According to DFT (LDA), a neutral Y-on-Na antisite (site 1 of 2) in Na2YScSe4 in P2/m (32-atom cell, from the pure elements) (remark: doubtful: it includes the strain energy of another functional's geometry) has a formation energy E_f of -0.47 eV.
According to MS1, neutral V(C) in MgB2C2 in Pnnm (60-atom cell, from the pure elements) (remark: doubtful: it includes the strain energy of another functional's geometry) has a formation energy E_f of 4.85 eV.